Q: What does optB88-vdW//rev-vdW-DF2 give for the reaction NH3* → NH2* + H* on Rh(211) precovered with 1.7 (MeCp) per nm² (1.78 nm² cell) (remark: the same calculation in rev-vdW-DF2 missed its lab check on clean surfaces' barriers; the layer has a lower arrangement that the search missed; the clean surface's cell may differ in width)?
A: The transition-state destabilisation relative to the clean surface, both energies referenced to the gas (positive = less stable) is 0.30 eV.

Q: What does rev-vdW-DF2 give for the reaction Ir(EtCp)(chd)* → Ir(EtCp)* + chd* on Ir(211) precovered with 7.7 NH per nm² (1.82 nm² cell, chd: 1,3-cyclohexadiene) (remark: this method missed its lab check on clean surfaces' barriers; the barrier may be too high, as the path starts above the reactants' lowest state; it binds differently on the clean surface; the clean surface's value is doubtful)?
A: The transition-state destabilisation relative to the clean surface, both energies referenced to the gas (positive = less stable) is 3.41 eV.

Q: What does rev-vdW-DF2 give for Cl elimination from adsorbed SiH2Cl2 to adsorbed SiH2Cl on Si-terminated IrSi(011) (lattice axes b < a < c) carrying 7.6 preadsorbed Si/nm² (surface cell area 1.57 nm²) (remark: this method missed its lab check on clean surfaces' barriers; the clean surface's value is doubtful; it binds differently on the clean surface)?
A: The transition-state destabilisation relative to the clean surface, both energies referenced to the gas (positive = less stable) is 0.44 eV.

Q: What does rev-vdW-DF2 give for the reaction SiH3N(CH3)2* → SiH2N(CH3)2* + H* on Si-terminated C54-TiSi2(111) precovered with 3.7 N(CH3)2 per nm² (1.36 nm² cell) (remark: this method missed its lab check on clean surfaces' barriers; the layer rearranges into a higher form than its reference, and a lower one may exist; it binds differently on the clean surface)?
A: The transition-state destabilisation relative to the clean surface, both energies referenced to the gas (positive = less stable) is 1.11 eV.

Q: What does optB88-vdW//rev-vdW-DF2 give for SiH3CH3* → SiH2CH3* + H* on Co/Si-terminated CoSi(100) with 2.6 acac per nm² (1.56 nm² cell, acac: acetylacetonate) (remark: the same calculation in rev-vdW-DF2 missed its lab check on clean surfaces' barriers; it binds differently on the clean surface; the clean surface's cell may differ in width; the top lies below the separated reactants or products)?
A: The transition-state destabilisation relative to the clean surface, both energies referenced to the gas (positive = less stable) is 0.55 eV.

Task: estimate the rev-vdW-DF2 result for H2O* → OH* + H* on Mo(321) already carrying 10.8 × 10¹⁴ F adatoms/cm² (surface cell area 1.11 nm²) (remark: this method missed its lab check on clean surfaces' barriers; the barrier may be too high, as the path starts above the reactants' lowest state; the layer rearranges into a higher form than its reference, and a lower one may exist; it binds differently on the clean surface).
Answer: transition-state destabilisation relative to the clean surface, both energies referenced to the gas (positive = less stable) 0.80 eV

Q: What does optB88-vdW//rev-vdW-DF2 give for the reaction Ru(Me-amd)2(CO)2* → Ru(CH3NC(CH3)NCH2)(Me-amd)(CO)2* + H* on Ru(0001) precovered with 5.0 CH3 per nm² (1.59 nm² cell, Me-amd: N,N'-dimethylacetamidinate) (remark: the same calculation in rev-vdW-DF2 missed its lab check on clean surfaces' barriers; the clean surface was searched harder than the layer; it binds differently on the clean surface)?
A: The transition-state destabilisation relative to the clean surface, both energies referenced to the gas (positive = less stable) is 2.36 eV.

Q: What does r²SCAN+rVV10//rev-vdW-DF2 give for the reaction PtCl2(CO)2* → PtCl2(CO)* + CO* on Si-terminated PtSi(011) (axes b < a < c) precovered with 3.8 CH3 per nm² (surface cell area 1.58 nm²) (remark: the same calculation in rev-vdW-DF2 missed its lab check on clean surfaces' barriers; only an estimate, as no saddle converged; the clean surface's value is doubtful; further bonds break past the saddle)?
A: The transition-state destabilisation relative to the clean surface, both energies referenced to the gas (positive = less stable) is 0.08 eV.